r2SCAN+rVV10//rev-vdW-DF2 predicts that the dissociation of adsorbed SiH$_2$Br to adsorbed SiH$_2$ and Br on Sc/Si-terminated ScSi(010) (unit cell with c < a < b) (remark: not checked against measurements; a bond is so stretched that an adsorbate may be little more than its pieces) has a surface reaction energy ΔE, each adsorbate in its own cell of -0.82 eV.
rev-vdW-DF2//r2SCAN+rVV10 predicts that the reaction Sn* + 2 Zn(CH3)2(g) → [2 Zn in Sn's place]* + Sn(CH3)4(g) at a top Sn atom (originally bonded to 5 O) on bare rutile SnO2(110) (1.29 nm² cell) (remark: not checked against measurements; sensitive to the slab's thickness) has a conversion energy ΔE$_{conv}$ of -1.28 eV.
PBE0-D3(BJ)//ωB97X-D3(BJ) predicts that W(CH$_3$)$_5$F + HF → W(CH$_3$)$_4$F$_2$ + CH$_4$ (gas-phase protonolysis) (remark: the same calculation in ωB97M-V missed its lab check on transition metals' reaction enthalpies) has an enthalpy change of the reaction at 298 K of -150.6 kJ mol⁻¹.
r2SCAN+rVV10 gives tetragonal (P42/nmc) HfO2 with Ba on 6.25% of the cation sites and compensating vacancies on 3.12% of the O sites (clamped to the polar phase's (111) plane at 0% biaxial strain, in its own lowest orientation, one quasi-random Hf30Ba2O62 cell) (remark: the tetragonal cell is distorted, and is tetragonal only on average) a mass density of 10.128 g cm⁻³ and an effective frequency of the polar lattice vibrations of 251 cm⁻¹.
DFT-HSE06 gives the yttrium–scandium complex (YZr–ScZr) in monoclinic ZrO$_2$ (charge -1, spin 1/2, about C1 symmetry, nucleus: O with 2 Zr at 2.00 to 2.12 Å and 1 Y at 2.17 Å, 2.9 Å from the atom with the most spin) (remark: this charge is never the stable one) a p-orbital spin population in the atom's PAW sphere of 0.022 electrons.
harmonic transition-state theory on optB88-vdW//rev-vdW-DF2 gives the reaction H2* + Cl* → HCl* + H* on Al-terminated γ-TiAl(110) precovered with 11.0 Cl per nm² (slab cell with a surface area of 1.37 nm²) (remark: the same calculation in rev-vdW-DF2 missed its lab check on clean surfaces' barriers; the surface itself rearranges; the layer rearranges into a lower form than its reference; the layer has a lower arrangement that the search missed; the barrier may be too high, as the path starts above the reactants' lowest state; may include a further rebuilding of the surface; the layer is metastable) a 200 °C forward rate constant per site at unit coverages, log10(k/s⁻¹) of -23.5, a 300 °C forward rate constant per site at unit coverages, log10(k/s⁻¹) of -17.8 and a 400 °C forward rate constant per site at unit coverages, log10(k/s⁻¹) of -13.7.
ωB97M-V//ωB97X-D3(BJ) gives gaseous Fe(iPr-amd)2 (name: bis(N,N'-diisopropylacetamidinato)iron) a ground-state spin multiplicity (2S + 1) of 5.
DFT (LDA) gives a coherent, periodic (110) multilayer of perovskite-phase SrTiO$_3$ and SrZrO$_3$ (repeating sequence of 3 then 1 cation planes, unstressed cell) (remark: not checked against measurements) an excess energy over a mechanical mixture of 0.75 perovskite SrTiO$_3$ and 0.25 perovskite SrZrO$_3$ of 83.7 meV per formula unit.
RPBE//rev-vdW-DF2 predicts that the reaction Al(CH3CH(CH2)CH3)2(CH3)* → Al(CH3CH(CH2)CH3)2* + CH3* on Al-terminated D023-ZrAl3(110) (remark: the top lies below the separated reactants or products) has an energy barrier for the surface reaction from the adsorbed initial state of -0.02 eV and a transition-state energy relative to the gas-phase reactant of 0.00 eV.
r2SCAN+rVV10 predicts that a regular Si–O bond in the interfacial region of SiO$_2$ on 4H-SiC(11-20) (0.2 Å into the 4H-SiC from interface 1, total charge 0, reaction: Si-O + H2O → Si-OH + H-O) (remark: one path at one site in one model; may include a change elsewhere in the stack; not checked against measurements) has an energy of the reaction-path starting point relative to the neutral site and H$_2$O at infinite separation of -0.56 eV and an energy of the transition state with respect to the neutral site plus free H$_2$O of 2.91 eV.
r2SCAN+rVV10 predicts that initially bare α-quartz SiO2(0001), closed by siloxane bridges, after replacing 2.8 O per nm² by S (1.44 nm² slab cell) (remark: from a provisional projection) has an average ICOHP per intact Si–O backbond prior to modification, for raised surface Si coordinated to 2 added S of -9.14 eV and a post-modification average ICOHP of the intact back-bonds to O from a raised surface Si coordinated to 2 added S of -8.11 eV.
HISS predicts that the oxygen self-interstitial ($\mathrm{O_{i}}$) in hexagonal La$_2$O$_3$ (net spin moment: 1 μB for charge +1, 0 μB for charge 0) (remark: one charge is never the lowest (negative U); the carrier changes its orbital on the way; the host also self-traps holes; such barriers missed their lab check, and real ones can be far lower) has a nonradiative hole capture barrier in the Marcus approximation, charge state 0 before capture of 0.03 eV.
DFT-r2SCAN gives a Ga atom (bonded to 4 O; 3.75 Å from the defect) at an O vacancy (charge 0; the missing O was bonded to 3 Ga; nearest metals Ga at 1.6 Å, Ga at 1.6 Å, Ga at 2.9 Å, Zn at 3.7 Å and Ga at 3.7 Å) in amorphous Ga-Zn mixed oxide with a molar Ga-to-Zn ratio of 5:1 (remark: such values missed their lab check; a learned potential made the glass) a C_Q (e²qQ/h) of ⁷¹Ga of 19.4 MHz and an asymmetry η$_Q$ of the quadrupole coupling tensor of 0.61.
RPBE on PBEsol geometries gives Cr on Au's site at the 1/2⟨110⟩ 60° dislocation in Au (Fm-3m) (Burgers vector 1/2⟨110⟩, line along ⟨110⟩, glide plane (111), one defect per 8.7 Å of line) (remark: the same calculation in r2SCAN missed its lab check in other metals; only the best place tried, as it's hardly bound or is repelled) a defect–dislocation interaction energy, with attraction counted as positive of 0.00 eV.
r2SCAN on r2SCAN+rVV10 geometries predicts that an N atom (in C11H24HfN3, which has no bond to the surface; bonded to H, 2 C and Hf; donating 2 H bonds to O) of reacted HfCp(NMe2)3 (turned into C11H24HfN3 (with H from the slab, with no bond to the surface)) on fully oxygen-covered TiN(111), with the O adatoms extending the N sublattice and a third of them carrying H (at a coverage of 0.62/nm²) (remark: an idealized termination; other products may be lower) has a ground-state Bader charge of N of -1.26 e.
r2SCAN on HSE06 geometries gives the vacancy–silicon complex (VO–SiHf) in ferroelectric orthorhombic HfO$_2$ (charge state -1, total spin 1/2, O site with CN = 3 (avg. O–Hf 2.10 Å), point group ≈ C1) (remark: the electron may be partly the host's own) a net spin magnetization summed over all Hf sites of 0.20 electrons, a net spin magnetization summed over all O sites of 0.31 electrons and a net spin magnetization summed over all Si sites of 0.49 electrons.
PBEsol on r2SCAN+rVV10 geometries predicts that an unsupported (111) thin film of fluorite-structured CeO$_2$ (Fm-3m) with 6 cation layers (p(1×2), clean surfaces, 2 substitutional Y at Ce sites with 1 O vacancy per 102 Å² cell, dopants in the surface cation layer) (remark: the same calculation in r2SCAN+rVV10 missed its lab check) has a segregation energy of Y dopants from mid-film sites (negative if energetically favourable) of -0.071 eV per Y.
HSE06 (partly with r2SCAN force constants) + T-matrix and Boltzmann transport gives a substitutional barium atom (BaC) in C (Fd-3m) (charge state -2, free-carrier scattering neglected) (remark: the same calculation in r2SCAN missed its lab check on dopants that give free carriers; rough, as it's largely extrapolated to long waves; from a small supercell, whose images affect the defect strongly) a lattice part of the thermal conductivity at room temperature with 1 × 10²¹ defects per cm³ of 92.3 W/(m K).
DFT-HSE06 gives strontium incorporated on the zinc sublattice (SrZn) in ZnInGaO$_4$ (R3m) (modeled as ordered, uncharged defect) (remark: its small supercell probably lowers the symmetry) a smallest eigenvalue of the on-site force-constant matrix of Sr of 11.5 eV/Å², a middle eigenvalue of the on-site force-constant matrix of Sr of 11.7 eV/Å² and a Sr self-force constant along the stiffest principal axis of 17.3 eV/Å².
rev-vdW-DF2 predicts that an ordered monolayer of the silanetriol C10H7F17O3Si (O-H* + R-Si(OH)3 → O-Si(OH)2R* + H2O, R = 1H,1H,2H,2H-perfluorodecyl) on Si(111), with one OH on each top Si atom (surface density 3.13 molecules per nm², 2 in each cell) (remark: the silanes aren't cross-linked) has a n(gauche) for the tail bonds of 0 per cell, a mean count of surface attachment bonds of 1 per molecule and an average Si(molecule)–O(surface) bond distance of 1.63 Å.
DFT-HSE06 gives Mn on Ga's site next to a vacancy of Ga in wurtzite GaN (P63mc) (charge -2, spin 3/2, about Cs symmetry, nucleus: Ga with 4 N at 1.94 to 1.95 Å, 3.2 Å from the atom with the most spin, mean of 2 alike, the lower in isotropic coupling's size of 2 such) (remark: may be spin-contaminated; the isotropic part lacks core polarization) an A$_{iso}$(⁶⁹Ga) of 14.3 MHz and a b(⁶⁹Ga) (axial hf term, A∥ = a + 2b) of 0.96 MHz.
DFT-HSE06 predicts that the carbon–carbon complex (CO–CO) in α-Al$_2$O$_3$ (R-3c) (lowest formation energy configuration for each q) (remark: not checked against measurements) has an algebraically smallest eigenvalue of P$_{ij}$, the elastic dipole tensor, in the +2 charge state with E$_F$ at the valence-band edge (positive if the crystal expands) of 7.4 eV, an intermediate principal double-force moment of the defect (elastic dipole, positive = expansive), charge +2, Fermi level at the top of the valence band of 15.1 eV and a largest principal elastic dipole component, q = +2, Fermi level referenced to and set at the VBM (positive sign for lattice dilation) of 31.1 eV.
r2SCAN+rVV10 predicts that a neutral Ge atom on In's site in InP(110) clean surface (in-plane supercell area 1.47 nm²) (remark: this method missed its lab check; may include the trapping of the dopant's carrier) has a segregation energy from the 6th layer to the outermost layer, negative when segregation is favoured of -0.72 eV, a ΔE$_{seg}$ from layer 6 to layer 2, negative when the atom prefers layer 2 of -0.28 eV, a 6th-to-3rd-layer segregation energy, negative when segregation is favoured of -0.13 eV and a segregation energy to the 4th atomic layer from the 6th (negative = energetically favored) of -0.01 eV.
DFT-PBEsol gives magnesium atoms randomly occupying aluminum lattice sites in Al (Fm-3m) (defect-to-lattice-site ratio 5.8:100) a shortest Mg–Mg distance of 2.89 Å, a closest Mg···Al contact of 2.84 Å and a shortest Al–Al distance of 2.79 Å.
r2SCAN+rVV10//rev-vdW-DF2 gives the reaction Ir(EtCp)(chd)* + O* → Ir(EtCp)* + cyclo[CH(O)CHCH2CH2CHCH]* on Ir(100) (chd: 1,3-cyclohexadiene) (remark: the same calculation in rev-vdW-DF2 missed its lab check; an adsorbed state has a lower form, perhaps behind a barrier; the path may rise further; only an estimate, as no saddle converged) a barrier height from the separately adsorbed reactants of 1.40 eV.
optB88-vdW//rev-vdW-DF2 predicts that MoO$_2$F$_2$ on O-precovered Mo(110) (10.7 O/nm²) (slab cell with a surface area of 1.12 nm²) (remark: the same calculation in rev-vdW-DF2 missed its lab check on clean surfaces; the layer rearranges into a higher form than its reference, and a lower one may exist; the layer has a lower arrangement that the search missed) has a surface binding energy of the adsorbate, E$_b$ (negative if bound) of -2.49 eV.
DFT-r2SCAN gives an O atom (bonded to 3 In; 3.22 Å from the defect) at an O vacancy (charge 0; the missing O was bonded to 3 In and 1 Ga; nearest metals In at 1.9 Å, In at 2.1 Å, In at 2.4 Å, Ga at 2.4 Å and Ga at 3.7 Å) in amorphous mixed oxide of indium, gallium and zinc in the atomic proportions 3:2:1 (remark: such values missed their lab check; a learned potential made the glass; it may ionize in a larger cell) a ¹⁷O quadrupole coupling constant (C_Q) of 4.44 MHz and an asymmetry η$_Q$ of the quadrupole coupling tensor of 0.54.
ωB97X-D3(BJ) predicts that the transition state of the gas-phase ligand exchange Ir(hfac)(CO)2 + BH3 → IrH(CO)2 + BH2OC(CF3)(CHC(CF3)(O)) (singlet path, step 2 of 2; hfac: hexafluoroacetylacetonate) has an iridium–oxygen distance for the bond that the reaction cleaves of 2.07 Å, a MBO(Ir–O) for the bond broken during the reaction of 0.36, a boron–hydrogen distance for the bond that the reaction cleaves of 1.76 Å, a MBO(B–H) for the bond broken during the reaction of 0.23, a d(Ir–H) for the bond formed by the reaction of 1.63 Å and a MBO of the Ir–H bond that forms in the reaction of 0.67.
HSE06 on r2SCAN+rVV10 geometries predicts that wurtzite GaN with 12.5% Li and 25% Zr on the cation sublattice (0 GPa, one Ga$_{30}$Zr$_{12}$Li$_6$N$_{48}$ quasirandom supercell, lowest of the unconstrained ferroelectric switching paths found, 48 formula units) (remark: not checked against measurements) has an energy barrier for polarization reversal of 59.0 meV per formula unit.
DFT-r2SCAN gives substitutional P on Mo sites at the MoSi$_2$(110)/TiN(111) interface (tetragonal MoSi$_2$, N-terminated TiN) (most open Mo site, solute density 1/0.71 nm⁻², coincidence cell 4:9, twist 0.1°, ε(TiN) = 0.9%, 0.6%) (remark: not checked against measurements; an idealized interface, with no sites tried inside the TiN) an E$_{seg}$ relative to a substitutional site in bulk MoSi$_2$ (negative if bound) of -2.15 eV.
DFT-r2SCAN predicts that a Ga atom (bonded to 4 O; 3.45 Å from the defect) at interstitial H (charge +1; as a hydroxyl; nearest metals Zn at 2.3 Å, Zn at 2.4 Å, Zn at 2.8 Å, Zn at 2.9 Å and In at 2.9 Å) in amorphous In-Ga-Zn oxide (In:Ga:Zn = 1:3:6) (remark: such values missed their lab check; a learned potential made the glass; the sign means little, as η is near 1) has a C_Q (e²qQ/h) of ⁷¹Ga of 19.4 MHz and an asymmetry η$_Q$ of the quadrupole coupling tensor of 0.99.
harmonic transition-state theory on RPBE//rev-vdW-DF2 predicts that the surface dissociation step SiCl$_2$I* + * → SiCl$_2$* + I* on Co/Si-terminated CoSi$_2$(110) has a lg(k$_{fwd}$/s⁻¹) at 200 °C of 11.3, a lg(k$_{fwd}$/s⁻¹) at 300 °C of 11.5, a lg(k$_{fwd}$/s⁻¹) at 400 °C of 11.7 and a log10 k$_b$ (s⁻¹ per site, unit coverages) at 300 °C of 11.6.